At the GGA-PBEsol level, randomly placed Ir atoms on Cu sites in Cu (Fm-3m) (2.9 per 100 lattice sites) shows a shortest Ir–Ir distance of 2.55 Å, a closest Ir···Cu contact of 2.53 Å and a shortest Cu–Cu distance of 2.47 Å.